DFT results

the Cu-Au-Zn compound Cu$_{5}$Au$_{6}$Zn (P2/m) was studied in DFT-r2SCAN, where its ε$_{2}$^inter(0.5 eV) equals 19, its ε$_{2}$^inter(0.75 eV) equals 12, its ε$_{2}$^inter(1 eV) equals 6.1, its ε$_{2}$^inter(1.25 eV) equals 2.9, its ε$_{2}$^inter(1.5 eV) equals 2.0 and its ε$_{2}$^inter(2 eV) equals 4.9. Ca2Cu4SnAs3 (P-4m2) was studied in DFT-r2SCAN, where its mean imaginary part of the interband dielectric function from 800 to 2500 nm equals 20. Sn2Ge4Te7 (R-3m) was studied in r2SCAN+rVV10 (remark: metallic, and in good metals electrons carry most of the heat), where its minimum lattice thermal conductivity κ$_{min}$ equals 0.34 W/(m K). Na2(NH3)H2 (Cm) was studied in r2SCAN+rVV10, where its electron effective mass equals 1.20 m₀. Within DFT-r2SCAN, FMoO$_{4}$Tb (P2$_{1}$/c) (remark: 4f levels left out) is found to have an E$_{hull}$ of 0.0 meV/atom and a crystallographic density D$_{x}$ of 5.69 g/cm^3. KNaNbO$_{5}$Pr (P4/nmm) was studied in r2SCAN shifted to the HSE06 gap (remark: 4f levels left out), where its E$_{onset}$ (direct absorption, α = 1/μm) equals 5.68 eV, its calculated absorption edge offset above E$_{g}$ equals 0.87 eV, its E$_{onset}$ (direct absorption, α = 10/μm) equals 5.80 eV, its direct contribution to the absorption coefficient at 589 nm equals 0.00 per μm and its maximum theoretical PV efficiency for a 0.5-micrometer-thick absorber (direct absorption only) equals 0.0 %. Within DFT-r2SCAN, the Zn-In compound ZnIn$_{2}$ (I4/mcm) (remark: metallic, and in good metals electrons carry most of the heat) is found to have an electronic thermal conductivity κ$_{e}$ at 300 K estimated using the Wiedemann-Franz law of 58 W/(m K), a B/G ratio of 5.12, a speed of longitudinal sound waves of 2.92 km/s, a shear wave velocity of 1.15 km/s, a Debye velocity of 1.30 km/s, a Debye temperature of 138 K and a minimum lattice thermal conductivity κ$_{min}$ of 0.37 W/(m K). Within DFT-r2SCAN, potassium thorium oxide (K$_{2}$ThO$_{3}$) (C2/m) is found to have an electron effective mass of 0.52 m₀. the La-Ni-In compound La$_{2}$Ni$_{2}$In (Pbam) was studied in DFT-r2SCAN, where its maximum ρλ over the transport axes equals 34.8 ×10⁻¹⁶ Ω m². the La-Au-In compound La$_{2}$Au$_{6}$In (P-3m1) was studied in DFT-r2SCAN, where its V/N equals 22.7 Å3/atom. C28H22N2Nd2O18 (P-1) was studied in r2SCAN+rVV10, where its electron occupation of the 2p subshell per carbon atom equals 2.6, its C 2p-band center vs. VBM (occupied states) equals -5.25 eV, its electron occupation of the 2p subshell per oxygen atom equals 4.7 and its O 2p-band center vs. VBM (occupied states) equals -3.43 eV. Se$_{4}$Sn$_{5}$Te (C2/m) was studied in r2SCAN+rVV10 (remark: metallic, and in good metals electrons carry most of the heat), where its B/G ratio equals 1.67, its speed of longitudinal sound waves equals 3.90 km/s, its shear wave velocity equals 2.25 km/s, its Debye velocity equals 2.50 km/s, its Debye temperature equals 246 K and its minimum lattice thermal conductivity κ$_{min}$ equals 0.51 W/(m K). the Rh-Pd-Pt compound Rh$_{2}$PdPt$_{3}$ (P4/mmm) was studied in DFT-r2SCAN, where its avg. Bader charge (Rh) equals 0.22 e, its avg. Bader charge (Pd) equals 0.10 e and its avg. Bader charge (Pt) equals -0.18 e. PuCm$_{2}$O$_{6}$ (P-3m1) was studied in r2SCAN+U, where its N(E$_{F}$) with SOC equals 0.36 per eV per atom. Within DFT-r2SCAN, cesium lithium plutonium oxide (Cs$_{2}$Li$_{2}$PuO$_{4}$) (C2/m) is found to have an energy separation to the next valence band of the same spin of 0.00 eV. K$_{2}$CaZr(C$_{2}$O$_{4}$)$_{4}$·8H$_{2}$O (I-4) was studied in r2SCAN+rVV10, where its formation energy per atom equals -1.48 eV atom⁻¹. G-lanthanum pyrosilicate was studied in r2SCAN shifted to the HSE06 gap, where its E$_{onset}$ (direct absorption, α = 1/μm) equals 7.04 eV, its calculated absorption edge offset above E$_{g}$ equals 0.10 eV, its E$_{onset}$ (direct absorption, α = 10/μm) equals 7.19 eV, its direct contribution to the absorption coefficient at 589 nm equals 0.00 per μm and its maximum theoretical PV efficiency for a 0.5-micrometer-thick absorber (direct absorption only) equals 0.0 %. Within DFT-HSE06, C$_{18}$H$_{12}$Cl$_{3}$OP (P-1) is found to have a calculated bandgap of 4.48 eV. rubidium strontium cadmium fluoride (Rb$_{4}$SrCd$_{3}$F$_{12}$) (Im-3m) was studied in DFT-r2SCAN, where its formation energy per atom equals -2.93 eV atom⁻¹. aluminum zirconium bromide (AlZrBr$_{7}$) (Pc) was studied in r2SCAN+rVV10 shifted to the HSE06 gap, where its E$_{onset}$ (direct absorption, α = 1/μm) equals 4.25 eV, its calculated absorption edge offset above E$_{g}$ equals 0.02 eV, its E$_{onset}$ (direct absorption, α = 10/μm) equals 4.32 eV, its direct contribution to the absorption coefficient at 589 nm equals 0.00 per μm and its maximum theoretical PV efficiency for a 0.5-micrometer-thick absorber (direct absorption only) equals 0.0 %. Within r2SCAN+U, C$_{4}$Ca$_{2}$FeMgO$_{12}$ (P-1) is found to have a C$_{11}$ of 188 GPa, a C$_{12}$ of 54.7 GPa, a C$_{13}$ of 103 GPa, a C$_{22}$ of 137 GPa, a C$_{23}$ of 77.8 GPa and a C$_{33}$ of 146 GPa. chromium vanadium oxide (CrV$_{2}$O$_{6}$) (Pc) was studied in r2SCAN+U, where its C$_{46}$ equals -14.4 GPa. Within r2SCAN+rVV10, rubidium sodium thallium iodide (Rb$_{2}$NaTl$_{3}$I$_{6}$) (C2/m) is found to have a calculated bandgap of 3.26 eV. vanadium rhodium antimonide (VRh$_{6}$Sb) (P4/mmm) was studied in DFT-r2SCAN, where its formation energy per atom equals -0.36 eV atom⁻¹. Within DFT-r2SCAN, the La-Rh-Ga compound La$_{2}$RhGa (P2$_{1}$/m) is found to have an incompressibility of 55 GPa. Within DFT-r2SCAN, the Zn-In-Ga compound ZnIn$_{4}$Ga$_{5}$ (C2) is found to have an ε$_{2}$^inter(0.5 eV) of 210, an ε$_{2}$^inter(0.75 eV) of 135, an ε$_{2}$^inter(1 eV) of 104, an ε$_{2}$^inter(1.25 eV) of 76, an ε$_{2}$^inter(1.5 eV) of 47 and an ε$_{2}$^inter(2 eV) of 23. Within DFT-r2SCAN, La2TaNbN5 (Cmc21) is found to have a real permittivity ε′ at 633 nm of 7.8 and an imaginary permittivity ε″ at 633 nm of 1.8. Within r2SCAN+rVV10, Na3TiCl7 (Cm) is found to have an electron effective mass of 7.90 m₀. barium bismuth plutonium oxide (BaBiPuO$_{6}$) (P-31c) was studied in DFT-r2SCAN, where its E$_{hull}$ equals 86 meV/atom, its crystal binding energy relative to isolated atoms equals 5.03 eV atom⁻¹, its crystallographic density D$_{x}$ equals 6.98 g/cm^3 and its spin-orbit-corrected formation energy per atom equals -2.309 eV atom⁻¹. Within DFT-r2SCAN, YRhPdZn (F-43m) is found to have a colour parameter L* of 79, an a* of 1, a b* value of 7 and a C*$_{ab}$ of 7. LaNiCu (C2/m) was studied in DFT-r2SCAN, where its width of the photon-energy range with hyperbolic dispersion equals 0.00 eV and its mean imaginary part of the interband dielectric function from 800 to 2500 nm equals 39. copper aluminum germanide (Cu$_{6}$AlGe) (Pmm2) was studied in DFT-r2SCAN, where its Fermi-level DOS projected onto Cu 3d orbitals (per eV per Cu atom) equals 0.10, its Fermi-level DOS projected onto Al 3p orbitals (per eV per Al atom) equals 0.44, its Fermi-level DOS projected onto Ge 4s orbitals (per eV per Ge atom) equals 0.082 and its Fermi-level DOS projected onto Ge 4p orbitals (per eV per Ge atom) equals 0.41.